First-principles data

[DFT-PBEsol] ZrO2 (polar orthorhombic, No. 29) doped with Sc on 3.12% of cation sites and H on 1.56% of anion sites, stress-free, one quasi-random Zr31ScO63H cell (remark: not checked against measurements): lattice parameter a = 5.251 Å, unit-cell dimension along the b axis = 5.049 Å, unit-cell edge c = 5.072 Å
[DFT-HSE06] wurtzite AlN (P63mc), Pt on Al's site, charge +1, spin 1, about C3v symmetry, nucleus: N with 4 Al at 1.87 to 1.90 Å, 4.79 Å from the atom with the most spin, mean of 6 alike: local p-channel spin population (PAW-sphere projection) = 0.012 electrons
[r2SCAN+rVV10] free-OH-terminated a-SiO2 with 0.7 HCl/nm² adsorbed (rearranged structure), reaction HCl(g) → HCl(surface, split or whole), 1.45 nm² cell (remark: not checked against measurements; a rebuilt layer, which a real surface needn't reach; its edge-sharing tetrahedra may be unusually reactive; one patch of a glass that a learned potential made): mean reaction energy between zero coverage and this coverage = -2.08 eV
[DFT-r2SCAN] anatase TiO2, zinc-on-titanium substitution, net spin 1 μB at charge +1 and 0 μB at charge 0 (remark: the same atoms are lower as another defect; such barriers missed their lab check, and real ones can be far lower): height of the crossing point above the initial-state minimum in the configuration coordinate diagram, electron capture at q = +1 = 0.25 eV
[RPBE at r2SCAN's lattice] bixbyite In2O3, nitrogen-silicon pair (N_O–Si_In), charge +4, C1 symmetry (remark: the defect has a further local mode, which wasn't calculated): ⟨d(Si–O)⟩ over 3 O neighbors of the defect Si = 1.642 Å, ⟨d(N–O)⟩ over 2 O neighbors of the defect N = 1.474 Å
[RPBE on rescaled rev-vdW-DF2 geometries] Si/Ti-terminated TiSi(210) with H in a subsurface interstitial position, axes b < c < a, 1.0 H atoms/nm², most stable site 2.15 to 4.3 Å deep (remark: the same calculation in rev-vdW-DF2 missed its lab check on pure metals): E_abs(H) vs. ½ H2(g) (exothermic if < 0) = 0.28 eV, ΔE relative to on-surface H = 0.36 eV
[optB88-vdW on rev-vdW-DF2 geometries] bare RuO2(110), ordered monolayer of the phosphonic acid C4H11O3P (R-PO(OH)2 → RPO3H* + H*, R = butyl, H* on a surface anion), 5.1 molecules per nm², 2 per cell (remark: not checked against measurements; r2SCAN+rVV10's magnetism here may be an artefact; not every molecule is bonded to the surface; a proton has passed between the heads, so the equation gives their average form; without spin, though the layer may be magnetic): monolayer formation energy per molecule from the uncoated substrate and the vapor (negative values favorable) = -2.94 eV
[r2SCAN+rVV10] C2H4 on O-precovered W(110) (half monolayer, threefold hollows, 2×1 periodicity), coverage 0.88 per nm², intact: length of the shortest adsorbate-to-surface C-W bond = 2.19 Å, largest change in C-C bond length on adsorption = 0.185 Å, largest C-H bond length change, adsorbed minus free molecule = 0.015 Å
[DD-RSH-CAM + a hydrogenic model with r2SCAN's band mass] BiSbTe3 (P2/m), beryllium-on-bismuth substitution, an ordered alloy (remark: an unsure finite-size correction; spin-orbit coupling matters here, and is left out; this method missed its lab check): (0/−1) CTL above the VBM = 0.00 eV, (0/−1) CTL below the CBM = 0.47 eV
[LAK with a full core hole on r2SCAN geometries] amorphous In-Ga oxide (In:Ga = 1:1), O atom (neighbours Ga at 1.98 Å (which has 5 O), In at 2.03 Å (4 O), In at 2.16 Å (5 O); 2.78 Å from the defect) at an O vacancy (charge +2; the missing O was bonded to 1 In and 2 Ga; nearest metals In at 2.4 Å, Ga at 2.9 Å, In at 3.3 Å, Ga at 3.4 Å and Ga at 3.5 Å), 1 eV broadening, energy scale calibrated to ZnO's measured peak (remark: not checked against measurements; a learned potential made the glass; includes a lasting rearrangement of the glass): O K-edge absorption cross section at the 1st of 3 peaks = 0.80 Mb, X-ray absorption cross-section σ at the 2nd of 3 O K-edge peaks = 0.47 Mb, maximum cross-section of the 3rd of 3 peaks in the O K-edge absorption spectrum = 0.56 Mb
[RPBE//rev-vdW-DF2] Br loss from MoO2Br2* to give MoO2Br* and Br* on the Si-terminated (110) facet of Mo3Si already carrying 17.7 Mo adatoms per nm², 1.35 nm² cell: transition-state energy referenced to the vapour-phase reactant = -5.70 eV
[RPBE] CoAl (Pm-3m), in tension along [100], other stresses relaxed (remark: past the first instability in r2SCAN): true stress at 27.5% tensile strain = 20.3 GPa, true stress at 30% tensile strain = 22.3 GPa, true stress at 32.5% tensile strain = 24.6 GPa, true stress at 35% tensile strain = 26.9 GPa, true stress at 37.5% tensile strain = 29.2 GPa, true stress at 40% tensile strain = 31.4 GPa
[r2SCAN on r2SCAN+rVV10 geometries] bare Cu(111), Si atom (bonded to 2 F, and to 3 Cu of the surface) of intact adsorbed SiF2, coverage 1.14 per nm²: Q_Bader of Si (ground state) = 1.85 e, QTAIM charge of Si in the presence of the core hole, including the hole's charge = 1.35 e, core-hole-induced increase in the adsorbate's Bader electron count (overestimates CT) = 1.35
[DFT-r2SCAN] ordered Ga0.875Al0.125As (F-43m), boron interstitial defect, an ordered alloy: Bader charge of the B atom in charge state +1 = -0.10 e, Bader charge of the B atom in charge state -1 = -0.34 e
[optB86b-vdW on r2SCAN geometries] IrSi (Pnma), indium diffusion via vacancies, on Si's site, paired with a vacancy of Si, axes b < a < c (remark: not checked against measurements; an upper bound; activation energies built on it missed their lab check): activation energy for migration in the [010] direction = 1.45 eV, upper bound on E_m for in-plane migration in (001) = 2.33 eV, upper bound on the barrier to 3D long-range migration, E_m = 2.47 eV, energy of the highest solute–vacancy exchange transition state above the lowest-energy solute–vacancy pair = 0.62 eV
[harmonic transition-state theory on optB88-vdW//rev-vdW-DF2] reaction Ir(C2H4)2(Cp)* → Ir(C2H4)2* + (Cp)* on Ir(211) precovered with 7.7 NH per nm², 1.82 nm² cell (remark: the same calculation in rev-vdW-DF2 missed its lab check on clean surfaces' barriers; may be too fast, as any rise to the separated fragments isn't counted): log10 of the reactive sticking coefficient at 300 °C, neglecting site blocking by the layer = -1.5
[r2SCAN+rVV10] fivefold site on the (01-12) surface of GaF3, ligand transfer F* + SiCl4 → Cl* + SiFCl3, which hands Cl to a top Ga atom (originally bonded to 5 F; already with 1 Cl in place of as many F), 2.01 nm² cell (remark: this method missed its lab check on barriers; a higher saddle may lie on the way; other bonds change too; the saddle covers only a later part of the step; the saddle covers only part of the step): reverse barrier from the adsorbed products = 0.45 eV
[DFT-r2SCAN] gallium zinc oxide (amorphous, 1 Ga per 5 Zn), Zn atom (bonded to 4 O; 3.81 Å from the defect) at an O vacancy with one H 2.1 Å away (charge -1; as H on metal; the missing O was bonded to 1 Ga and 2 Zn; the metals nearest to the vacant site are Ga at 1.4 Å, Zn at 1.7 Å, Zn at 1.7 Å, Zn at 2.9 Å and Ga at 3.2 Å) (remark: not checked against measurements; a learned potential made the glass; metals trap two of the electrons, and in HSE06 such forms are almost never as stable as charge +1; without the cell's charged background, about 0.2 eV higher per unit of positive charge; with the core hole its sign may differ): ΔE_B(Zn 1s, initial state) with respect to the pristine-film Zn average = -0.12 eV, Zn 1s binding energy shift in the initial-state approximation, relative to the same atom without the defect = -0.02 eV
[HSE06 on r2SCAN geometries] InGaZnO4 (R3m) containing 3.1×10²¹ cm⁻³ of Ti_Zn defects (25% of Zn sites), crystal with Ga and Zn in separate layers, periodic array of neutral dopants, at the undoped r2SCAN lattice, site symmetry m, no spin-orbit coupling (remark: not checked against measurements): calculated energy gap of the pure host crystal = 2.996 eV
[optB86b-vdW on r2SCAN geometries] NbB2 (P6/mmm), gold diffusion via vacancies, on Nb's site, paired with a vacancy of Nb (remark: the same calculation in r2SCAN missed its lab check): extrinsic diffusion activation energy (fixed vacancy concentration) = 4.74 eV
[PBEsol ΔSCF on r2SCAN+rVV10 geometries] HfO2(-111) (monoclinic, hydroxylated, 2.3 terminal OH nm⁻² + 2.3 bridging OH nm⁻²), N atom (in C4H12GaN2; bonded to 2 C and Ga, and to Hf of the surface; one of 2 alike) of the adsorbed product of the step O-H* + Ga(NMe2)3 → O-Ga(NMe2)2* + HNMe2, coverage 0.76 per nm² (remark: not checked against measurements; the product may have lower forms): core-level N 1s binding-energy shift (relative to N bonded to 2 C and Ga in gaseous Ga(NMe2)3) = 0.01 eV
[rev-vdW-DF2] N(CH3)2(ads) → CH3NCH2(ads) + H(ads) on Al-terminated D023-ZrAl3(110): d(C–H) at the transition state for the bond being cleaved = 2.05 Å, imaginary frequency of the transition state (magnitude, rigid slab) = 56 cm^-1, net charge on the adsorbate at the saddle point (Bader partitioning) = -0.88 e, ΔZPE‡ (forward) = -0.15 eV
[r2SCAN with HSE06 band edges] ordered PbZr0.5Ti0.5O3 (R3m), iron-on-lead substitution, on the 3a site with 9 O neighbours at a mean 2.77 Å (remark: a lower state may be missing; less sure for a partly filled d or f shell; the host's gap is unsure; this method missed its lab check): (+3/+2) CTL above the VBM = 0.36 eV, (+3/+2) CTL below the CBM = 3.52 eV, (+2/+1) CTL above the VBM = 0.97 eV, (+2/+1) CTL below the CBM = 2.91 eV, (+1/0) CTL above the VBM = 2.01 eV, (+1/0) CTL below the CBM = 1.87 eV
[optB88-vdW//rev-vdW-DF2] the reaction (CH3)2NNH2* → CH3N(CH2)NH2* + H* on Rh(111) precovered with 7.9 NH per nm², 1.01 nm² cell (remark: the same calculation in rev-vdW-DF2 missed its lab check on clean surfaces' barriers; the barrier may be too high, as the path starts above the reactants' lowest state): activation barrier relative to the adsorbed reactant = 1.44 eV, transition-state energy referenced to the vapour-phase reactant = 0.69 eV